Simulation summary

compound	symmetry	functional	result
Ir₂MnNb	P4/mmm	DFT (r2SCAN)	plasma frequency 3.93 eV; rms Fermi velocity 3.50 ×10⁵ m/s; resistivity times mean free path 12.7 ×10⁻¹⁶ Ω m²; lowest plasma frequency 3.50 eV; highest plasma frequency 4.68 eV; resistivity times mean free path along best axis 9.57 ×10⁻¹⁶ Ω m²
KCaYCl6	P-31c	r2SCAN+rVV10 shifted to the HSE06 gap	refractive index at 589 nm (across c) 1.66; refractive index at 589 nm (along c) 1.65
AgHf₂N	Cmcm	DFT (r2SCAN)	energy of formation -1.00 eV/atom
Ga₂CaSr₂	P4/mbm	DFT (r2SCAN)	field gradient's asymmetry (Ga) 0.35; quadrupole coupling size (Ga) 24.9 MHz; highest NQR line (Ga) 12.7 MHz
CdCu₂Pr₂	C2/m	DFT (r2SCAN)	states at the Fermi level 0.80 per eV per atom
BaCo₂P₂O₈	R3̄	r2SCAN+U	bulk over shear modulus 1.64; longitudinal sound speed 5.54 km/s; transverse sound speed 3.21 km/s; mean sound speed 3.56 km/s; Debye temperature 460 K; minimum lattice thermal conductivity 1.3 W/(m K)
Ti₂CeSrO₆	I4̄2m	hybrid DFT (HSE06)	sizes of the largest moments within atomic spheres (Ce) 0.94 μB; sizes of the largest moments within atomic spheres (Ti) 0.53 μB
PdRh₉Mo₂	P4/mmm	DFT (r2SCAN)	unscreened plasma energy of free electrons 5.35 eV; least unscreened plasma energy over polarisations 4.30 eV; lowest plasmon 9.33 eV; plasmonic quality −ε1/ε2 at 633 nm 0.56; sunlight absorbed by an opaque piece 24 %; daylight through a 10 nm film 8 %
Re₃Ce₂Si₅	P4/mnc	DFT (r2SCAN)	density 9.58 g/cm³
C₁₂H₈CuI₂N₂O₄	P2₁/c	r2SCAN+rVV10	net moment 0.00 μB/atom
PbBa₂O₃	P1̄	r2SCAN shifted to the HSE06 gap	refractive index at 589 nm (at 53° from c) 2.08; refractive index at 589 nm (at 21° from b) 2.13; refractive index at 589 nm (at 37° from a) 2.19
FeLa₃Sr	Pm3̄m	DFT (r2SCAN)	mean spins within spheres (Fe) 1.77 μB